{"compound": "Ca3YMn4O12", "space_group": "Pm", "method": "r2SCAN+U", "Y 4d orbital occupancy per atom": 1.1, "Y 4d-band center vs. EF (occupied states) [eV]": -4.07, "Mn 3d orbital occupancy per atom": 4.8, "Mn 3d-band center vs. EF (occupied states) [eV]": -4.82, "O 2p orbital occupancy per atom": 5.1, "O 2p-band center vs. EF (occupied states) [eV]": -3.59}
{"compound": "Hf2FeSb", "space_group": "P2_1/m", "method": "r2SCAN meta-GGA", "mean Bader effective charge QB of Hf [e]": 1.37, "mean Bader effective charge QB of Fe [e]": -1.40, "mean Bader effective charge QB of Sb [e]": -1.33}
{"compound": "ZrNbZn4", "space_group": "F-43m", "method": "r2SCAN meta-GGA", "Zr-4d N(EF) per eV per Zr atom": 0.75, "Nb-4d N(EF) per eV per Nb atom": 1.25, "Zn-3d N(EF) per eV per Zn atom": 0.014}
{"compound": "CoFeSe2", "space_group": "P-4m2", "method": "r2SCAN+rVV10 shifted to the HSE06 gap", "n(0)": 3.18, "high-frequency dielectric constant ε∞": 10.1, "index of refraction at 589 nm": 4.43, "zero-frequency electronic birefringence Δn(0)": 0.953, "birefringence Δn at 589 nm": 1.905, "optical absorption edge at 1 μm⁻¹ (direct transitions only) [eV]": 1.89}